formula & space group & case & theory & remark & result \\
\hline
Y3ScC2Se2 & P3m1 & (11-20) surface, 7.3 Å film & HSE & - & theoretical Eg 1.74 eV \\
W3Ge & Pm-3n & neutral C interstitial, 32-atom cell, W-rich & PET-OMat-S (machine-learned potential) & - & formation energy 3.36 eV \\
Ir₅Rh₄(001) slab & Immm, #71 & 11.4-Å-thick slab & r2SCAN+D3(BJ)-ATM+SOC & doubtful: it includes the strain energy of another functional's geometry & specific surface energy 3.29 J/m^2 \\
NbPt4Pd2 & C2/m & (100) surface, 8.7 Å film & HSE & - & work function 4.88 eV \\
Al₄As₂NP & Pmm2, #25 & substitutional S impurity at the N site (S_N), site fraction 1/4 & r²SCAN & doubtful & substitution energy -0.45 eV \\
CsCl-type LaTl(110) slab & Pm-3m, #221 & 5.5-Å-thick slab & HSE & - & theoretical Eg 0.00 eV \\
Y5Te & - & (110) film, about 13 Å thick, with La for the outermost Y & GGA-PBEsol & - & avg. NN distance rNN 3.245 Å; thickness between the outermost atoms 11.26 Å; dNN between a substituted site and the rest of the film 3.211 Å \\
Ga₂SSe₂(010) slab & Cm, #8 & 7.5-Å-thick slab & GGA-PBEsol & - & electron affinity 4.10 eV \\
Sn2GeSi & I-42d & - & DFT-LDA & - & theoretical electronic gap between occupied and empty levels 0.000 eV \\
MnNi2Al3 & P4/mmm & Tl substituting for Al (13-fold site), 1 in 12 & HISS & - & DOS within ~0.4 eV of EF 0.247 states/eV per atom; spin polarization near the Fermi level -0.84 %; net magnetic moment of the simulation cell (spin only) 15.95 μ_B; highest spin magnetic moment among all atomic sites 4.338 μ_B \\
Be₃Cd₂MgSe₆ & P1, #1 & - & TPSSh & - & theoretical Eg 2.87 eV \\
InS₂SbSe & P2₁/m, #11 & - & HSE06+D3 & - & theoretical smallest direct gap 2.151 eV \\
wolframite-type O₄ScTa & - & substitutional Pt impurity at the Sc site (Pt_Sc), 25% Pt doping & HSE & - & lattice parameter along the a axis 4.789 Å; lattice parameter b 5.722 Å; unit cell dimension c 5.100 Å; average of the 6 shortest interatomic distances from the doping site 2.109 Å; change in average atomic volume 0.188 % \\
beta-BH₄K(001) slab & - & 6.5-Å-thick slab & PBEsol+D3(BJ) & - & electron affinity 0.78 eV \\
Pd & Fm-3m & V substituting for Pd, 1 in 27 & r²SCAN & - & substitution energy -1.79 eV \\
Al₃NiRhRu & P4mm, #99 & substitutional Cd impurity at the Al site (Cd_Al) (next to 6 Al, 4 Ni and 4 Ru), site fraction 1/12 & GGA-PBEsol & - & DOS within ~0.4 eV of EF 0.365 states/eV per atom \\